DFT results

formula, system, method, remark, result
hydroxylated (-111) face of monoclinic-phase HfO2 with singly coordinated OH at 2.3 nm⁻² and bridging OH at 2.3 nm⁻², "band of the torsion of OH bonded to Hf (mixed with the Hf-O stretch of OH bonded to Hf; one mode per cell) at the reacting site before the step O-H* + AlEt3 → O-AlEt2* + C2H6, 1.3 nm² per periodic cell", r²SCAN+rVV10, such values missed their lab check in r2SCAN+rVV10, band position (harmonic approximation) 533 cm^-1
OH-terminated α-cristobalite SiO2(101) with 4.9 single Si-OH groups per nm², "band of the bend of OH bonded to Si (mixed with the Si-O stretch of OH bonded to Si; motion of the slab's own bonds; one mode per cell) at the reacting site before the step O-H* + SiH2I2 → O-SiH2I* + HI, 1.6 nm² per periodic cell", rev-vdW-DF2, such values missed their lab check in r2SCAN+rVV10, band position (harmonic approximation) 976 cm^-1
Si(111) slab with H atoms on the remaining surface sites, "band of the Si-H stretch of SiH bonded to three Si (one mode per cell) at the reacting site after the step Si2H6(g) → Si2H5* + H* (at two neighbouring top atoms (bare Si and bare Si)), 1.2 nm² per periodic cell", rev-vdW-DF2, the product may have lower forms, band position (harmonic approximation) 2067 cm^-1
4H-silicon carbide, "pair made of silicon-site vanadium and silicon-site magnesium, 4H polytype, charge -1, Cs symmetry, local vibrational mode: the 2nd highest of 5, mostly of atoms other than the defect's Mg, in a phonon gap", DFT (r2SCAN), "its lab check passed, but had no case like this; the structure may be metastable in r2SCAN", harmonic wavenumber ν̃ 714 cm^-1; vibrational frequency in the harmonic approximation with magnesium-26 rather than magnesium-24 in the defect center 714 cm^-1